First-principles data

* monoclinic hafnium oxide, carbon interstitial: HSE06 (remark: a lower state may be missing; the host's gap may be too narrow; this method missed its lab check) transition level above valence band (+4/+2) 2.21 eV, transition level below conduction band (+4/+2) 3.47 eV
* oxygen interstitial (O_i) in a-In-Ga-Zn-O with In:Ga:Zn = 1:3:6, at a site where it rests at charge 0 as a peroxide ion, with O bonded to Ga at 1.92 Å, Zn at 2.02 Å, and O bonded to Zn at 2.05 Å, Zn at 2.06 Å, In at 2.65 Å: HSE06 (remark: a learned potential made the glass; not checked against measurements, and a related check on crystals missed; one site in one model) transition level above valence band (0/-2) 1.39 eV
* zinc oxide, silver interstitial: DD-RSH-CAM (remark: a lower state may be missing; less sure for a partly filled d or f shell; the host's gap may be too wide; this method missed its lab check) transition level above valence band (+2/+1) 0.64 eV, transition level below conduction band (+2/+1) 3.30 eV
* a vacancy of S beside a vacancy of S across the layer in free-standing monolayer 1T-ZrS2: rev-vdW-DF2 (remark: a shallow level, mostly set by the cell's size; depends on the cell's size; the same atoms are lower as another defect; such values missed their lab check) transition level above valence band (+1/0) 0.96 eV, transition level below conduction band (+1/0) 0.18 eV, transition level relative to the vacuum level (+1/0) -5.64 eV